DFT results

[DFT-r2SCAN] monoclinic CaAg3In2 [C2/m]: formation enthalpy = -0.26 eV/atom